Computed values

Task: estimate the DFT (r2SCAN) result for CdHg₂ZnTe₃S in Cm.
Answer: theoretical density 6.636 g cm⁻³, avg. NN distance r_NN 2.605 Å, lattice parameter along the a axis 14.80 Å, lattice parameter b 4.449 Å, lattice constant c 7.676 Å and lattice angle β of the conventional cell 100.2 degrees

Q: What does DFT (PBEsol) give for VFe₄ in I4/mmm (remark: doubtful)?
A: The volume is 11.2 Å³/atom.

Task: estimate the DFT (r2SCAN) result for NaPrSe₂ in R3̄m.
Answer: volume 27.5 Å³/atom

Q: What does DFT (r2SCAN) give for Sc₂TeSe in P6₃/mmc?
A: The volume is 22.6 Å³/atom.

Task: estimate the TM result for SrCu₃O₄ in Cmmm (-1.5% uniaxial strain along [010], other dimensions held).
Answer: total magnetic moment per atom 0.00 μB per atom

Q: What does hybrid DFT (HSE06) give for SrLa₂Ga₃ in P4/mmm?
A: The volume is 27.8 Å³/atom.

Task: estimate the OFR2 result for GaZrCN in R3m.
Answer: volume 12.6 Å³/atom

Q: What does DFT (r2SCAN) give for BaMgAsH in P3m1 (on the lattice of BaMgSbH)?
A: The avg. NN distance r_NN is 2.357 Å and the As-site bond length averaged over the 3 nearest neighbours is 2.785 Å.

Q: What does DFT (PBEsol) give for V₂CSi in Pmn2₁?
A: The average DOS within approximately ±0.2 eV of the Fermi level is 0.528 states/eV per atom, the G_VRH is 98.06 GPa, the modulus of elasticity (Hill average) is 249.8 GPa, the Hill-averaged Poisson ratio is 0.274, the longitudinal acoustic velocity (polycrystalline average) is 7.753 km s⁻¹ and the isotropic aggregate V_S is 4.328 km s⁻¹.

Q: What does EV93 give for MgHg4S4Se in R3m?
A: The electron effective mass is 0.06 m_e.

Q: What does DFT (r2SCAN) give for InSn in P4/mmm (at 3 GPa) (remark: without LO-TO splitting)?
A: The maximum zone-center phonon frequency (no LO-TO splitting) is 101 cm-1.

Task: estimate the rVV10 result for MoO₂Cl₂ in Cc.
Answer: lowest zone-centre optic mode frequency (negative when imaginary) 51.14 cm-1

Task: estimate the hybrid DFT (HSE06) result for Pb₃SnSe₄ in R3̄m.
Answer: calculated minimum direct band gap 0.478 eV

Q: What does MACE-MPA-0 (machine-learned potential) give for Sc₃AlO in Cmmm?
A: The lowest zone-centre optic mode frequency (negative when imaginary) is 91.02 cm-1.

Task: estimate the QSGW result for Au2S in Pn-3m.
Answer: calculated bandgap 3.97 eV

Task: estimate the DFT (r2SCAN) result for In2GaAlSb3P in P1.
Answer: hole eff. mass (directional harmonic avg.) 0.110 m_e, highest Gamma-point phonon wavenumber of the calculated cell 387.1 cm-1 and enthalpy of mixing ΔH_mix from the I4̄ end members In₂GaAlP₄ and In₂GaAlSb₄ 26.55 meV atom⁻¹